LDA gives Zn₃CdS₄ [P4̄3m, cubic] a mixing enthalpy with respect to F4̄3m ZnS and F4̄3m CdS of 15.63 meV/atom.